DFT results

With r2SCAN, we obtain for La2 Mn2 N1 Si2 in C2/m a ⟨q_Bader⟩(La) of 1.52 e, a ⟨q_Bader⟩(Mn) of 0.56 e, a ⟨q_Bader⟩(Si) of -1.24 e and a ⟨q_Bader⟩(N) of -1.68 e.

Calculations on O5 Rb4 Ru1 in C2 with r2SCAN yield a ⟨q_Bader⟩(Rb) of 0.84 e, a ⟨q_Bader⟩(Ru) of 2.13 e and a ⟨q_Bader⟩(O) of -1.10 e.

With r2SCAN, we obtain for Ga8 Zn3 in Pm-3m a ⟨q_Bader⟩(Zn) of -0.12 e and a ⟨q_Bader⟩(Ga) of 0.05 e.

With r2SCAN, we obtain for LaMg11 in I41/amd a ⟨q_Bader⟩(La) of 1.24 e.

Calculations on NiHf2S4 in Fd-3m with r2SCAN yield a ⟨q_Bader⟩(Ni) of 0.50 e, a ⟨q_Bader⟩(Hf) of 2.12 e and a ⟨q_Bader⟩(S) of -1.18 e.

With r2SCAN+U, we obtain for Fe3 O24 P6 Te1 V2 in P1 a ⟨q_Bader⟩(Fe) of 2.05 e, a ⟨q_Bader⟩(V) of 1.87 e, a ⟨q_Bader⟩(P) of 3.89 e, a ⟨q_Bader⟩(O) of -1.49 e and a ⟨q_Bader⟩(Te) of 2.55 e.

With r2SCAN, we obtain for Ga1 Mg6 Sn5 in P2/m a ⟨q_Bader⟩(Mg) of 1.48 e, a ⟨q_Bader⟩(Ga) of -1.25 e and a ⟨q_Bader⟩(Sn) of -1.52 e.

With r2SCAN+U+rVV10, we obtain for Al2 Cl2 I6 Mn1 in C2/m a ⟨q_Bader⟩(Mn) of 1.30 e, a ⟨q_Bader⟩(Al) of 2.27 e, a ⟨q_Bader⟩(I) of -0.69 e and a ⟨q_Bader⟩(Cl) of -0.84 e.

Calculations on Al4 Ga3 Si1 Sr2 in P-4m2 with r2SCAN yield a ⟨q_Bader⟩(Sr) of 1.36 e, a ⟨q_Bader⟩(Ga) of -1.75 e, a ⟨q_Bader⟩(Al) of 1.07 e and a ⟨q_Bader⟩(Si) of -1.72 e.

With r2SCAN, we obtain for Fe1 Ni1 Rh1 Zn1 in F-43m a ⟨q_Bader⟩(Fe) of 0.60 e, a ⟨q_Bader⟩(Ni) of -0.17 e, a ⟨q_Bader⟩(Rh) of -0.75 e and a ⟨q_Bader⟩(Zn) of 0.31 e.

With r2SCAN, we obtain for fcc neodymium in Fm-3m a ⟨q_Bader⟩(Nd) of 0.03 e.

Calculations on C7H8S3 in P212121 with r2SCAN+rVV10 yield a ⟨q_Bader⟩(C) of -0.14 e, a ⟨q_Bader⟩(H) of 0.07 e and a ⟨q_Bader⟩(S) of 0.14 e.

Calculations on hexagonal Nb5Ge3 with r2SCAN yield a ⟨q_Bader⟩(Nb) of 0.78 e and a ⟨q_Bader⟩(Ge) of -1.30 e.

With r2SCAN, we obtain for Y2MgGe2 in P4/mbm a ⟨q_Bader⟩(Y) of 1.53 e, a ⟨q_Bader⟩(Mg) of 0.94 e and a ⟨q_Bader⟩(Ge) of -2.00 e.

Calculations on Ba3 In1 Ir3 in Cmcm with r2SCAN yield a ⟨q_Bader⟩(Ba) of 1.16 e, a ⟨q_Bader⟩(Ir) of -1.20 e and a ⟨q_Bader⟩(In) of 0.13 e.

Calculations on Li3TlMg4F12 in Im-3 with r2SCAN yield a ⟨q_Bader⟩(Li) of 0.93 e, a ⟨q_Bader⟩(Tl) of 0.85 e, a ⟨q_Bader⟩(Mg) of 1.79 e and a ⟨q_Bader⟩(F) of -0.90 e.

With r2SCAN, we obtain for Ge2 Ir1 Rh1 in P21/m a ⟨q_Bader⟩(Rh) of -0.37 e, a ⟨q_Bader⟩(Ir) of -0.67 e and a ⟨q_Bader⟩(Ge) of 0.52 e.

Calculations on BiCuPtS3 in P212121 with r2SCAN yield a ⟨q_Bader⟩(Bi) of 1.24 e, a ⟨q_Bader⟩(Cu) of 0.55 e, a ⟨q_Bader⟩(Pt) of 0.15 e and a ⟨q_Bader⟩(S) of -0.65 e.

Calculations on VRh2Ir in Cmcm with r2SCAN yield a ⟨q_Bader⟩(V) of 1.33 e, a ⟨q_Bader⟩(Rh) of -0.33 e and a ⟨q_Bader⟩(Ir) of -0.66 e.

Calculations on TiV3Se8 in R-3m with r2SCAN+rVV10 yield a ⟨q_Bader⟩(Ti) of 1.66 e, a ⟨q_Bader⟩(V) of 1.40 e and a ⟨q_Bader⟩(Se) of -0.73 e.

Calculations on C3 Ce2 Fe17 in R-3m with r2SCAN yield a ⟨q_Bader⟩(Ce) of 1.59 e, a ⟨q_Bader⟩(Fe) of 0.06 e and a ⟨q_Bader⟩(C) of -1.40 e.

Calculations on Cr2 Pt1 Rh6 in C2/m with r2SCAN yield a ⟨q_Bader⟩(Cr) of 1.03 e, a ⟨q_Bader⟩(Rh) of -0.24 e and a ⟨q_Bader⟩(Pt) of -0.63 e.

With r2SCAN+rVV10, we obtain for FrYbCdTe3 in Cmcm a ⟨q_Bader⟩(Fr) of 0.79 e, a ⟨q_Bader⟩(Yb) of 1.63 e, a ⟨q_Bader⟩(Cd) of 0.48 e and a ⟨q_Bader⟩(Te) of -0.97 e.

Calculations on Ca11 O18 S1 Si4 in I4/mmm with r2SCAN yield a ⟨q_Bader⟩(Ca) of 1.60 e, a ⟨q_Bader⟩(Si) of 3.30 e, a ⟨q_Bader⟩(O) of -1.63 e and a ⟨q_Bader⟩(S) of -1.52 e.

With r2SCAN, we obtain for La3Pt3Ga in C2/m a ⟨q_Bader⟩(La) of 1.50 e, a ⟨q_Bader⟩(Pt) of -1.54 e and a ⟨q_Bader⟩(Ga) of 0.14 e.

Calculations on K2 Pd3 S6 U1 in Fmmm with r2SCAN yield a ⟨q_Bader⟩(K) of 0.86 e, a ⟨q_Bader⟩(Pd) of 0.28 e, a ⟨q_Bader⟩(U) of 2.08 e and a ⟨q_Bader⟩(S) of -0.77 e.

With r2SCAN, we obtain for O6 Rh1 Sb1 Sn1 in P42nm a ⟨q_Bader⟩(Rh) of 1.48 e, a ⟨q_Bader⟩(Sn) of 2.62 e, a ⟨q_Bader⟩(Sb) of 3.07 e and a ⟨q_Bader⟩(O) of -1.20 e.

With r2SCAN, we obtain for Co3 La2 in Immm a ⟨q_Bader⟩(La) of 1.09 e and a ⟨q_Bader⟩(Co) of -0.73 e.

With r2SCAN, we obtain for Ca2PdGa3 in Fmmm a ⟨q_Bader⟩(Ca) of 1.37 e, a ⟨q_Bader⟩(Pd) of -1.15 e and a ⟨q_Bader⟩(Ga) of -0.53 e.

Calculations on Hf1 Nb6 Ta5 in Immm with r2SCAN yield a ⟨q_Bader⟩(Hf) of 0.83 e, a ⟨q_Bader⟩(Ta) of -0.18 e and a ⟨q_Bader⟩(Nb) of 0.01 e.

Calculations on Ba1 Bi2 F11 in Ibam with r2SCAN yield a ⟨q_Bader⟩(Ba) of 1.80 e, a ⟨q_Bader⟩(Bi) of 2.82 e and a ⟨q_Bader⟩(F) of -0.68 e.

Calculations on Mo6 Se8 Sr1 in R-3 with r2SCAN yield a ⟨q_Bader⟩(Sr) of 1.56 e, a ⟨q_Bader⟩(Mo) of 0.85 e and a ⟨q_Bader⟩(Se) of -0.83 e.